crystal	symmetry	case	functional	remark	ΔE_sub [eV]
tetragonal CuAu4	#139	substitutional In impurity at the Au site (In(Au)) (next to 8 Au and 4 Cu), 1 out of 20	vdW-DF3-opt1	doubtful: it includes the strain energy of another functional's geometry	-0.27
FeB4	Pnnm	Ni substituting for Fe, 1 in 8	r2SCAN	-	1.09